## Li1 Rb1 Te3 Zr1 (P21/m, #11)
r2SCAN+rVV10 results
volume: 32.8 Å³/atom

## ordered Cu3In0.2Al0.8 (P4/mmm, #123)
r²SCAN results
volume: 12.4 Å³/atom

## As8 Ca4 Ce1 Th3 (R-3m, #166)
r2SCAN+rVV10 results
volume: 27.0 Å³/atom

## BaAu2In (P63/mmc)
r²SCAN results
volume: 27.8 Å³/atom

## Ga5 Mg6 Sn1 (Cmmm, #65)
r²SCAN results
volume: 19.3 Å³/atom

## Ag2 Pa1 Rb2 Te4 (C2/m, #12)
r2SCAN+rVV10 results
volume: 33.4 Å³/atom

## Ag1 S8 V4 (F-43m, #216)
r²SCAN results
volume: 18.4 Å³/atom

## In1 O1 Sc1 (R-3m, #166)
r²SCAN results
volume: 17.6 Å³/atom

## Ca12MgZn5 (Immm)
r²SCAN results
volume: 32.1 Å³/atom

## Hf1 Si2 Ta2 Zr1 (I4mm, #107)
r²SCAN results
volume: 17.9 Å³/atom

## ordered Mg0.5Zn0.5Zr3 (Pm-3, #200)
r²SCAN results
volume: 21.6 Å³/atom

## Cr2 I1 O4 P1 (P21/c, #14)
r2SCAN+U results
volume: 15.4 Å³/atom